DFT results

1. InGaAlAs3 [No. 8]: PET-OMAD-S+D3(BJ) (machine-learned potential) B0 66 GPa
2. ilmenite-type ZnSnO3 [No. 148]: rigid-ion Morse (force field) B0 149 GPa